First-principles data

The reaction [C6H6N]* + HfCl4 → Cl* + [C6H6N]HfCl3 at a full inhibitor layer of aniline (bound by aniline → C6H6N* + ½ H2; 3.5 per nm²) on (110)-oriented W with a (2×1) superstructure of O in threefold hollows (one O per two surface W atoms) (A = 1.70 nm² per cell) was studied in optB88-vdW//r2SCAN+rVV10 (remark: not checked against measurements), where its net reaction energy with reactants and products at infinite separation equals 0.89 eV.

Within optB88-vdW//r2SCAN+rVV10, the reaction O-H* + LaCp3 → O-La(C5H5)2* + CpH (LaCp3 = tris(cyclopentadienyl)lanthanum) at a full inhibitor layer of aniline (bound by aniline + OH* → C6H6N* + H2O; 4.2 per nm²), less one molecule per cell, on amorphous HfO2 with 6.7 OH/nm² (A = 1.19 nm² per cell) (remark: not checked against measurements; a surface atom is drawn up, over an unknown barrier; an unconfirmed saddle; one patch of a glass that a learned potential made) is found to have an E_TS relative to the separated reactants of 0.56 eV, an activation barrier relative to the adsorbed state of 1.90 eV and an inhibitor-induced shift in transition-state energy (inhibited minus uninhibited surface, each at its best site) of 1.87 eV.